Compound  Space group  System  Theory  Remark  Result
MnGaAlS4  -  atomically thin sheet, cell parameters taken from MnGaAlSe4  PBEsol  -  N(E) within ~0.2 eV of EF 0.253 states/eV per atom; spin polarization ratio near the Fermi energy 20.91 %; largest local spin magnetic moment μ_spin 3.941 Bohr magnetons
NbSiP  P4/nmm  -  r²SCAN  -  N(E) within ~0.2 eV of EF 0.218 states/eV per atom
black As  -  external pressure of 1 GPa  LDA  -  N(E) within ~0.2 eV of EF 0.107 states/eV per atom
rock-salt YSe  Fm-3m  -  AM05  -  N(E) within ~0.2 eV of EF 0.496 states/eV per atom; average Fermi velocity 8.478 10⁵ m/s; isotropically averaged Drude plasma energy 6.498 eV; mean ρ0 × λ over crystal directions 10.55 10⁻¹⁶ Ω m²
Ti2NbVN4  C2/m  -  PBEsol  -  N(E) within ~0.2 eV of EF 0.477 states/eV per atom
WMo2  Fmmm  -  PBE  -  N(E) within ~0.2 eV of EF 0.582 states/eV per atom
NbNiAl2  I-4m2  shear strain of +1.5% between the [110] and [001] directions  PBE  -  N(E) within ~0.2 eV of EF 0.845 states/eV per atom; average Fermi velocity 2.933 10⁵ m/s
Mg4VN4  P-43m  +2.4% biaxial strain in the (110) plane  PBEsol  -  N(E) within ~0.2 eV of EF 0.340 states/eV per atom; spin polarization ratio near the Fermi energy 99.61 %; largest local spin magnetic moment μ_spin 0.998 Bohr magnetons; strain energy 10.75 meV/atom; mean in-plane stress (negative in compression) 5.868 GPa
CaRu2ZrO6  R32  -  PBE  -  N(E) within ~0.2 eV of EF 0.517 states/eV per atom; spin polarization ratio near the Fermi energy -64.14 %; largest local spin magnetic moment μ_spin 0.742 Bohr magnetons
ordered Sn1.5Si0.5C  P3m1  external pressure of 3 GPa  AM05  -  N(E) within ~0.2 eV of EF 0.342 states/eV per atom
Li4Mg2PbSn  R-3m  ε = +3% along [0001], all other strain components zero  r²SCAN  -  N(E) within ~0.2 eV of EF 0.211 states/eV per atom; strain energy 4.853 meV/atom; uniaxial stress σ (positive in tension) 2.620 GPa
CoAgCu  Imm2  at 3 GPa  PBEsol  -  N(E) within ~0.2 eV of EF 1.358 states/eV per atom; average Fermi velocity 2.273 10⁵ m/s; spin polarization ratio near the Fermi energy -76.00 %; largest local spin magnetic moment μ_spin 1.553 Bohr magnetons
Ruddlesden-Popper Sr2MnO4  -  -  LDA  not the ground state; doubtful  N(E) within ~0.2 eV of EF 0.141 states/eV per atom; spin polarization ratio near the Fermi energy 87.58 %
ZrTaC2  R-3m  shear strain of +3% between the [1-100] and [0001] directions  LDA  -  N(E) within ~0.2 eV of EF 0.283 states/eV per atom; average Fermi velocity 7.135 10⁵ m/s; strain energy 8.241 meV/atom; tangential stress 7.486 GPa
MnPtGa  F-43m  -  r²SCAN  not the ground state  N(E) within ~0.2 eV of EF 0.647 states/eV per atom; average Fermi velocity 5.431 10⁵ m/s; spin polarization ratio near the Fermi energy -40.37 %; largest local spin magnetic moment μ_spin 4.065 Bohr magnetons
AgCuAl  I4mm  at 16 GPa  LAK  -  N(E) within ~0.2 eV of EF 0.185 states/eV per atom; average Fermi velocity 12.12 10⁵ m/s